DFT results

With DFT-HSE06, we obtain for P on Si's site next to P on Si's site in alpha-quartz SiO2 [P3221] (net spin 0 μB at charge +2 and 1 μB at charge +1) (remark: one charge is never the lowest (negative U); the pair isn't bound at some charges; one vibration describes it poorly; such barriers missed their lab check, and real ones can be far lower) a classical capture barrier from the configuration-coordinate curves (hole capture at charge +1) of 0.12 eV.